First-principles data

r2SCAN gives an O atom (bonded to 2 In and 2 Zn; 3.83 Å from the defect) at interstitial H (charge -1; as a hydroxyl; nearest metals Zn at 2.4 Å, Zn at 2.4 Å, In at 2.5 Å, Ga at 2.6 Å and In at 2.6 Å) in InGaZnO₄ (amorphous, quench rate = 270 K/ps) (remark: such values missed their lab check; a learned potential made the glass; metals trap two of the electrons, and in HSE06 such forms are almost never as stable as charge +1) an oxygen-17 quadrupolar coupling C_Q of 2.83 MHz and an electric-field-gradient (EFG) asymmetry η of 0.35.